TiGeO₄ (space group #119) | HSE06 hybrid DFT | onset energy of strong light absorption (abs. coeff. 10/μm): 4.604 eV | power reflection coefficient at 589 nm: 12.98 % | RI at 589 nm: 2.126 | imaginary refractive index (589 nm): 0.000 | RI at 193 nm: 2.046 | imaginary refractive index (193 nm): 1.035
Ge2SeTe, sheet, +1.5% uniaxial strain along a shortest lattice vector | GGA-PBEsol (remark: doubtful) | electron affinity χ: 3.74 eV
W₂Rh₂CoAl₅ (space group #1), P1 order | PET-OMat-S (machine-learned potential) | speed of sound (shear waves, polycrystal): 2.843 km s⁻¹ | Debye temperature from elastic wave velocities: 391.9 K
Ti2FeAuCo2Al2 (space group P-4m2) | DFT-LDA (remark: not the ground state; doubtful: it includes the strain energy of another functional's geometry) | formation enthalpy: -0.57 eV/atom